Simulation summary

r2SCAN+rVV10 predicts that Fm-3m LiI(110) on I-42d AgInS2(101) has a work per unit area to separate the interface into two free surfaces of 0.592 J m⁻², a minimum interfacial distance of 2.33 angstrom and an interface dipole potential step ΔV of -0.526 eV.
r2SCAN+rVV10 with HSE06 band edges gives the BeO (10-10)/BaS (100) interface, coincidence cell 2 a VBM of the film relative to the substrate of -2.34 eV and a CBM of the film relative to the substrate of 4.19 eV.
r2SCAN+rVV10 predicts that a film of NdMg2 (111) on MgS (100) (remark: this method failed a lab check: work of separation) has a work per unit area to separate the interface into two free surfaces of 0.779 J m⁻².
r2SCAN+rVV10 with HSE06 band edges gives TaRu (101) on AlN (11-20) (remark: this method failed a lab check: a barrier's change between two metals on one substrate) an electron Schottky barrier of 2.78 eV and a hole Schottky barrier of 2.87 eV.